Calculations on F interstitial defect in a low-density amorphous InGaZnO$_{4}$ network (4.75 g cm⁻³) (Fermi level at the conduction band minimum, against ½F2) with HISS (remark: a learned potential made the glass; not checked against measurements) yield a standard deviation of the formation energy over sites, charge state -1 of 0.28 eV.